One HF molecule in compacted SiO2 glass (guest in the most stable position of one cell, its centre 2.6 Å from the nearest atom of the empty glass, nearest guest–host pair H–O at 1.85 Å) was studied in rev-vdW-DF2 on r2SCAN+rVV10 geometries (remark: not checked against measurements; the glass is a bond-switching model), where its binding energy of the dissolved species in the host (free gas as zero, negative if bound) equals -0.35 eV.